{"formula": "ordered Hf0.5Zr0.5O2", "sg": "Pc", "case": "(H_i + Ti_Hf) complex, polar orthorhombic phase, Hf and Zr in alternate (001) planes, charge -3, spin 1, about C1 symmetry, nucleus: Ti with 7 O at 2.18 to 2.42 Å, part of the defect and with the most spin", "xc": "r²SCAN on HSE06 geometries", "remark": "transition-metal guests' couplings missed their lab check; much of the isotropic part may be the PAW potential's error; the orbital term is left out, and may be large; in a test radical the isotropic part was over 25% off the all-electron value", "⁴⁷Ti Fermi contact term a_iso [MHz]": 19.3}